When one Sn atom on free-standing monolayer 1T-PtSe2 with one Pt vacancy is calculated with rev-vdW-DF2 on r²SCAN+rVV10 geometries (remark: not checked against measurements; may not be converged; the atom pulls one of the sheet's from its place; a trap on the path costs more to leave; from below, a trap on the path costs more to leave; assumes that the spin changes freely; leaving the opening costs more), the top-to-bottom penetration barrier (E$_b$) from the as-landed adsorbed state is 1.06 eV and the crossing barrier from the lower face to the upper face, with the landed adatom as initial state is 1.14 eV.

We ran HSE06-D3(BJ) on r²SCAN+rVV10 geometries on a single H atom on a freestanding h-BN monolayer with one N vacancy (faces of the relaxed defect differ, and one is labelled the upper face) (remark: r2SCAN+rVV10 missed the one such barrier measured; only between two bound sites, not for getting free; leaving the opening costs more; partly strain, at r2SCAN+rVV10's lattice constant) and found that its barrier for passage through the layer for an atom arriving from above, measured from where it lands is 1.84 eV and its below-to-above crossing barrier from the landing site is 1.84 eV.

When one Nb atom on free-standing monolayer 1H-MoS2 with Nb in place of one Mo is calculated with RPBE on r²SCAN+rVV10 geometries (remark: not checked against measurements; a trap on the path costs more to leave; assumes that the spin changes freely), the energy barrier for passing through the monolayer from the landing site is 2.72 eV.

When one Re adatom on free-standing monolayer 1T-PtSe$_2$ with one Pt vacancy is calculated with r²SCAN+rVV10 (remark: not checked against measurements; the top is a crossing of two electronic states; a trap on the path costs more to leave; from below, a trap on the path costs more to leave), the top-to-bottom penetration barrier (E$_b$) from the as-landed adsorbed state is 0.09 eV and the crossing barrier from the lower face to the upper face, with the landed adatom as initial state is 3.84 eV.

When Ca adatom on freestanding 1H-MoS$_2$ (monolayer) with one Mo atom substituted by Nb is calculated with rev-vdW-DF2 on r²SCAN+rVV10 geometries (remark: not checked against measurements), the energy barrier for passing through the monolayer from the landing site is 7.64 eV.

We ran rev-vdW-DF2 on r²SCAN+rVV10 geometries on one Zn adatom on free-standing monolayer 1T-PtSe$_2$ with one Pt vacancy (remark: not checked against measurements; may not be converged; a trap on the path costs more to leave; from below, a trap on the path costs more to leave; the highest hop lies on one face, not in the crossing; leaving the opening costs more) and found that its top-to-bottom penetration barrier (E$_b$) from the as-landed adsorbed state is 0.04 eV and its crossing barrier from the lower face to the upper face, with the landed adatom as initial state is 1.37 eV.

When Cd adatom on a free-standing 1H-WS$_2$ monolayer with two neighbouring V_S2 column vacancies, top and bottom S missing in each is calculated with HSE06+rVV10 on r²SCAN+rVV10 geometries (remark: not checked against measurements), the energy barrier for passing through the monolayer from the landing site is 3.18 eV.

We ran r²SCAN+rVV10 on one Pb atom on suspended single-layer 1H-WSe$_2$ with a pair of neighbouring V_Se in the upper face (remark: not checked against measurements) and found that its top-to-bottom penetration barrier (E$_b$) from the as-landed adsorbed state is 5.95 eV and its crossing barrier from the lower face to the upper face, with the landed adatom as initial state is 3.88 eV.

We ran RPBE on r²SCAN+rVV10 geometries on one Nb atom on free-standing graphene with a divacancy whose 4 rim atoms are alternately substituted by N and O (remark: not checked against measurements; a trap on the path costs more to leave; leaving the opening costs more) and found that its energy barrier for passing through the monolayer from the landing site is 0.55 eV.

When one zirconium atom on an unsupported hexagonal BN monolayer with a 21.8° tilt boundary of five- and seven-membered rings, with N-N bonds is calculated with HSE06+rVV10 on r²SCAN+rVV10 geometries (remark: not checked against measurements; a trap on the path costs more to leave; from below, a trap on the path costs more to leave; the highest hop lies on one face, not in the crossing; assumes that the spin changes freely), the top-to-bottom penetration barrier (E$_b$) from the as-landed adsorbed state is 0.72 eV and the crossing barrier from the lower face to the upper face, with the landed adatom as initial state is 0.76 eV.